DFT results

Formula & Space group & Theory & Result \\
\hline
AlIn & P4/mmm & PBEsol & bulk modulus 55 GPa \\
orthorhombic Sr$_2$GdSb$_2$As$_2$ & Fdd2 & PBE+U & lattice constant a 15.61 Å; lattice constant b 18.11 Å; lattice constant c 5.993 Å \\